Simulation summary

The As-As pair (As_Si–As_Si) in diamond cubic silicon [Fd-3m] (spin magnetic moments of 1 and 0 μB in charge states +1 and 0, respectively) was studied in r2SCAN (remark: it has rearranged away from the named sites; the pair isn't bound at some charges), where its offset ΔQ of the potential energy curve minima for charge states +1 and 0 equals 7.52 amu^½ Å and its max. atomic displacement, +1/0 equals 0.81 angstrom.
The Mg-Si pair (Mg_Si–Si_C) in 4H-silicon carbide (at the hexagonal Si site and the quasi-cubic C site, total magnetic moment 2 μB (charge +2) and 1 μB (charge +1), metastable state of charge +2) was studied in DD-r2SCAN (remark: it has rearranged away from the named sites; one charge is never the lowest (negative U)), where its offset ΔQ of the potential energy curve minima for charge states +2 and +1 equals 2.39 amu^½ Å and its max. atomic displacement, +2/+1 equals 0.33 angstrom.
The W-H pair (W_Hf–Hᵢ) in ordered Hf₀.₅Zr₀.₅O₂ [Pc] (total magnetic moment 2 μB for q = +1 and 1 μB for q = 0, metastable configuration at q = +1) was studied in DD-r2SCAN, where its offset ΔQ of the potential energy curve minima for charge states +1 and 0 equals 3.97 amu^½ Å and its max. atomic displacement, +1/0 equals 1.08 angstrom.